clean (100)-oriented TiN surface, reaction Ru(EtCp)(NC4H4) → C11H12NRu* + H* (by C-H scission, on the surface's metal atoms; Ru(EtCp)(NC4H4) = (ethylcyclopentadienyl)(pyrrolyl)ruthenium) at a full inhibitor layer of acetylacetone (enol) (bound by Hacac → C5H7O2* + ½ H2; 3.4 per nm²), lateral cell area: 1.78 nm²; r²SCAN+rVV10 (remark: not checked against measurements; from a constrained structure, not a true saddle; its electronic state is in doubt); activation barrier from the adsorbed state 4.78 eV
amorphous HfO2 with 6.7×10¹⁴ OH/cm², reaction O-H* + GaCl3 → O-GaCl2* + HCl, lateral cell area: 1.19 nm²; rev-vdW-DF2//r²SCAN+rVV10 (remark: r2SCAN+rVV10 missed its lab check on barriers; a lower path may exist; includes a surface proton's move; one patch of a glass that a learned potential made; the products lie above the transition state; the saddle covers only an earlier part of the step); activation barrier from the adsorbed state 1.14 eV